Crystal; Symmetry; Case; Theory; Remark; Result
gas-phase ion-pair formation e⁻ + AsH2Ph → AsH2⁻ + Ph⁺ + e⁻; -; -; r²SCAN-D4//ωB97X-D3(BJ); not checked against measurements; thermochemical threshold energy at 0 K 9.95 eV
decomposition of chemisorbed or physisorbed SiHCl to surface-bound SiCl and H on Ni/Si-terminated NiSi(111); -; -; r²SCAN+rVV10//rev-vdW-DF2; not checked against measurements; reaction energy (each species adsorbed separately) -1.05 eV
wet-etch step in which aqueous HF₂⁻ breaks the Ti-O bond of the TiO₂ cluster model TiF₃-OTi(OH)₃; -; pathway with the entering group first bound to the metal, at 1 M etchant with 3 more explicit waters; ωB97M-V/SMD//B3LYP-D4; "this method missed its lab check; includes the metal's uptake of water; the metal may hold too few waters; forms with a further bridge, which can be much lower, were left out"; "Gibbs energy of the third intermediate relative to the separated reactants (with the bond whole and a new group other than water on the metal, 25 °C) -78.4 kJ/mol; Gibbs energy of the fourth transition state relative to the separated reactants (Ti-O breaks, 25 °C) -34.0 kJ/mol; Gibbs energy of the product complex relative to the separated reactants (25 °C) -74.4 kJ/mol"
GeCl₂(OH) + Cl⁻ channel of DEA to gaseous GeCl₃(OH); -; -; r²SCAN-D4//ωB97X-D3(BJ); not checked against measurements; thermochemical threshold energy at 0 K 0.21 eV
HfZrO₄ (HZO); Pc, no. 7; nitrogen substituting for oxygen (N_O), polar orthorhombic phase, Hf and Zr in alternate (001) planes, charge 0, spin 1/2, on the O site with 2 Hf and 1 Zr at a mean 2.11 Å, about C1 symmetry, nucleus: O with 2 Zr at 2.03 to 2.15 Å and 1 Hf at 2.13 Å, 2.82 Å from the atom with the most spin; HSE06; this charge is never the stable one; "isotropic ¹⁷O hyperfine coupling a -9.35 MHz; axial ¹⁷O hyperfine coupling b (A∥ = a + 2b) -4.14 MHz; quadrupole coupling eQVzz/h of ¹⁷O 1.80 MHz; field-gradient asymmetry η 0.83; net spin on the atom (in its Voronoi cell) 0.023 electrons; net s spin on the atom (in its PAW sphere) 0.001 electrons"
Ga₂O₃ in the amorphous state; -; "Ga atom (bonded to 5 O; 3.48 Å from the defect) at interstitial H (charge -1; as H on metal; nearest metals Ga at 1.6 Å, Ga at 2.4 Å, Ga at 2.6 Å, Ga at 2.9 Å and Ga at 2.9 Å)"; r²SCAN; "such values missed their lab check; a learned potential made the glass; the structure isn't a minimum in HSE06; usually not the lowest form at this charge"; "quadrupole coupling C_Q of ⁷¹Ga 11.6 MHz; field-gradient asymmetry η 0.88"
bare Ru(0001); -; "I atom (bonded to 3 Ru of the surface; one of 2 alike) of reacted SiH2I2 (split into Si (on Ru), 2 × H (on Ru) and 2 × I (on Ru)), coverage 0.99 per nm²"; r²SCAN ΔSCF on r²SCAN+rVV10 geometries; "not checked against measurements; other products may be lower"; "core-level I 3d5/2 binding-energy shift (relative to I bonded to Si in gaseous SiH2I2, after adding the adsorbate-free surface's work function) -1.70 eV; initial-state part of the I 3d5/2 shift (relative to I bonded to Si in gaseous SiH2I2, after adding the adsorbate-free surface's work function) 1.34 eV; final-state (screening) part of the I 3d5/2 shift (relative to I bonded to Si in gaseous SiH2I2, after adding the adsorbate-free surface's work function) -3.04 eV"
bare tungsten(110); -; "methoxo(methyl)bis(methylcyclopentadienyl)hafnium adsorbed on a full inhibitor layer of bis(dimethylamino)dimethylsilane (bound by SiMe2(NMe2)2 → SiC4H12N* + C2H6N*; 1.3 per nm²), less one molecule per cell,, 1.48 nm² supercell, gas pressure 10 Pa"; transition-state theory on optB88-vdW//r²SCAN+rVV10; "not checked against measurements; with estimated vibrations"; log10 of the equilibrium fractional coverage by the intact molecule, ignoring reactions (250 °C) -2.6
CH₂C* → CHC* + H* step on the Ni-terminated δ-Ni₂Si(100) slab (axes b < a < c); -; -; rev-vdW-DF2; not checked against measurements; reaction energy (each species adsorbed separately) 0.62 eV
H/Si(001)-(2×1) with one subsurface C atom under the active site; -; reaction H* + H* → H2(g) (recombinative desorption) at the two atoms of one dimer (Si-H and Si-H), A = 2.36 nm² per surface cell; HSE06-D3(BJ)//r²SCAN+rVV10; r2SCAN+rVV10 missed its lab check on barriers; "activation barrier 2.62 eV; reverse barrier (from the adsorbed products) 0.44 eV"
the reaction MoH(NH3)Cp2* → MoH(NH2)Cp2* + H* on Mo/N-terminated β-Mo2N(001); -; -; harmonic transition-state theory on RPBE//rev-vdW-DF2; -; "log10 of the forward rate constant in s⁻¹ (200 °C) 2.8; log10 of the forward rate constant in s⁻¹ (300 °C) 4.4; log10 of the forward rate constant in s⁻¹ (400 °C) 5.5; log10 of the backward rate constant in s⁻¹ (300 °C, per site at unit coverages) -4.9"
reaction Cu(acac)2* → Cu(CH3C(O)CHC(CH2)O)(acac)* + H* on Al-terminated θ-CuAl2(001) precovered with 1.6 acac per nm²; -; 1.83 nm² cell, acac: acetylacetonate; rev-vdW-DF2; "the surface itself rearranges; the layer rearranges into a higher form than its reference, and a lower one may exist"; "C-H distance in the transition state (breaking bond) 1.67 Å; magnitude of the transition state's imaginary frequency (rigid slab) 979 cm-1; net Bader charge on the adsorbate in the transition state -4.24 e; zero-point correction to the forward barrier -0.18 eV"